{"compound": "cubic CsF₃Pb", "space_group": "Pm-3m, #221", "system": "+1% (001) biaxial strain", "method": "DFT (LDA)", "remark": "without LO-TO splitting", "maximum zone-center phonon frequency (no LO-TO splitting) [cm-1]": 253}
{"compound": "MoS₄Se₄W₃", "space_group": "Pmm2, #25", "method": "PBE+D3(BJ)", "longest W–neighbour distance in the first coordination sphere [Å]": 2.523}
{"compound": "NaWO3", "space_group": "Pm-3m", "method": "DFT (LDA)", "formation energy per atom [eV/atom]": -2.5}
{"compound": "GaB5N3Sb3", "space_group": "C2", "method": "PET-MAD-S 1.6+D3(BJ) (machine-learned potential)", "remark": "without LO-TO splitting", "maximum zone-center phonon frequency (no LO-TO splitting) [cm-1]": 1335}